{"compound": "C3H10CaCl2N2O4", "space_group": "P-1", "method": "r2SCAN+rVV10", "incompressibility [GPa]": 21}
{"compound": "Sr4Pd3Ag", "space_group": "Pmm2", "method": "DFT (r2SCAN)", "G [GPa]": 19.3, "Young's modulus (Y) [GPa]": 49.7, "ν": 0.29, "ρ [g/cm3]": 5.73, "bulk modulus under hydrostatic loading [GPa]": 39.5, "universal anisotropic index": 0.32}
{"compound": "Ti2Ge", "space_group": "P-62m", "method": "DFT (r2SCAN)", "ħω_p (intraband, unscreened) [eV]": 2.65, "smallest principal Drude plasma energy ħω_p [eV]": 1.64, "lowest plasmon frequency [eV]": 18.17, "localized surface plasmon resonance quality factor −ε1/ε2 at 633 nm": 0.30, "percentage of solar radiation absorbed by an opaque slab [%]": 45, "visible light transmittance of a 10 nm film [%]": 34}
{"compound": "Sn3InNb10Ti2", "space_group": "Pmmm", "method": "DFT (r2SCAN)", "magnitude of the In quadrupole coupling constant [MHz]": 29.2, "highest NQR transition frequency for In [MHz]": 4.51}